Computed values

PBEsol run on LaTi2CoPd intermetallic (I4mm) (remark: without LO-TO splitting) finished: highest zone-center phonon = 274 cm-1
PBEsol run on CaRuSn intermetallic (P4/nmm) (remark: doubtful) finished: resistivity at 300 K = 52.9 μΩ cm
rev-vdW-DF2 run on gold cadmium indium sulfide AuCd2InS4 (I-42m) finished: formation energy = -0.55 eV/atom
BEEF-vdW run on CoRuAg intermetallic (I4mm) (remark: doubtful) finished: formation energy = 0.39 eV/atom